Computed values

formula	system	functional	remark	Δγ_GB (specific resistance change from the clean GB) [fΩ m²]	RA product [fΩ m²]	mean probability of electron backscattering at the interface [%]	G/A (Landauer) [×10¹⁵ S/m²]
B at the Σ9 (114)[1-10] symmetric tilt grain boundary in fcc Ir	interstitial, 3.19 solute atoms per nm²	PBEsol with spin–orbit coupling + Landauer transport	the same calculation in r2SCAN missed its lab check on pure metals' clean boundaries; a lower structure may exist; may not be converged	-0.030	0.554	51.9	0.9368
C at the Σ3 (112)[1-10] symmetric tilt grain boundary (coherent twin) in bcc W	interstitial, 2.71 solute atoms per nm²	PBEsol with spin–orbit coupling + Landauer transport	the same calculation in r2SCAN missed its lab check on pure metals' clean boundaries; may not be converged	0.17	1.36	51.6	0.3783
P-decorated Σ13 [1̄11](431) symmetrical tilt boundary in fcc copper	substitutional (Cu replaced), solute loading 3.07 atoms per nm²	r2SCAN + Landauer transport	this method missed its lab check on pure metals' clean boundaries; may not be converged	0.312	0.453	34.4	0.7580